First-principles data

Formula; Space group; System; Functional; Result
Sc4In2AsTe; Cmmm; -; DFT (PBEsol); "density of states within about 0.2 eV of the Fermi energy 0.690 states/eV per atom; isotropic shear modulus μ (Hill approximation) 16.81 GPa; Young's modulus E in the Hill approximation 46.53 GPa; polycrystalline Poisson's ratio ν (Hill average) 0.384; polycrystalline longitudinal sound velocity 4.044 km s⁻¹; transverse elastic wave velocity in the polycrystal 1.758 km s⁻¹"
SrY3Zn2; P4/mmm, tetragonal; -; revTPSS; density of states within about 0.2 eV of the Fermi energy 1.448 states/eV per atom
ordered WSi0.5Ge0.5; P2/m, monoclinic; keeping the Ti2SiGe lattice; hybrid DFT (HSE06); "density of states within about 0.2 eV of the Fermi energy 0.661 states/eV per atom; Fermi-surface average of vF 5.332 10⁵ m/s"
CaAl4; I4/mmm, tetragonal; -; DFT (r2SCAN); "density of states within about 0.2 eV of the Fermi energy 0.269 states/eV per atom; directionally averaged bare plasma frequency 4.667 eV; intraband plasma frequency ωp (E ∥ ab) 5.303 eV; ħω_p,c 3.014 eV; mean ρ0 × λ over crystal directions 19.25 10⁻¹⁶ Ω m²; (ρλ)_ab 15.47 10⁻¹⁶ Ω m²"
LaSn2Sb; P4/mmm; -; rev-vdW-DF2; density of states within about 0.2 eV of the Fermi energy 0.618 states/eV per atom
BaY3Pd; Pm-3m; -; DFT-LDA; "density of states within about 0.2 eV of the Fermi energy 1.498 states/eV per atom; isotropic shear modulus μ (Hill approximation) 20.65 GPa; Young's modulus E in the Hill approximation 54.28 GPa; c11 86.10 GPa; c12 30.11 GPa; c44 16.81 GPa"
Ca2GaSn; P4/mmm; -; HSE12s; "density of states within about 0.2 eV of the Fermi energy 0.318 states/eV per atom; Fermi-surface average of vF 9.878 10⁵ m/s"
YZrNi4Al2; P-6m2, hexagonal; keeping the ScZrNi4Al2 lattice; WC; density of states within about 0.2 eV of the Fermi energy 0.708 states/eV per atom